Calculated properties

NbWS2Se2 [Cm], neutral S vacancy (site 4 of 4), 24-atom cell | HISS | average DOS within approximately ±0.4 eV of the Fermi level: 0.342 states/eV per atom
Zr2Ti5N7 [R-3m], Pb substituting for Ti (site 3 of 3), 20% Pb | r2SCAN+SOC | average DOS within approximately ±0.4 eV of the Fermi level: 0.287 states/eV per atom
CrNi3 [P63/mmc], neutral nickel vacancy, 24-atom cell | vdW-DF-cx | average DOS within approximately ±0.4 eV of the Fermi level: 1.319 states/eV per atom | electron spin polarization in an energy window around E_F: 0.14 % | M_tot per cell: 0.117 μ_B | maximum local spin moment: 2.217 μ_B
AgCu2SnSe4 [I-42m], Bi substituting for Sn, 1 in 4 | DFT (PBEsol) | average DOS within approximately ±0.4 eV of the Fermi level: 0.480 states/eV per atom
TaNb2MoSe8 [Pmm2] | hybrid DFT (HSE06) | average DOS within approximately ±0.4 eV of the Fermi level: 0.401 states/eV per atom
Sr2FeAlO6 [P4/mmm], neutral Sr vacancy, 40-atom cell | optB88-vdW | average DOS within approximately ±0.4 eV of the Fermi level: 0.454 states/eV per atom | electron spin polarization in an energy window around E_F: -15.65 % | maximum local spin moment: 2.382 μ_B
Lu5Si3 [P63/mcm], arsenic-on-silicon substitution, 8.33% As | DFT (PBEsol) | average DOS within approximately ±0.4 eV of the Fermi level: 0.550 states/eV per atom
Ru4Al3B2 [P4/mmm], neutral Al vacancy (next to 4 Al, 2 B and 8 Ru), 36-atom cell | N12 | average DOS within approximately ±0.4 eV of the Fermi level: 0.419 states/eV per atom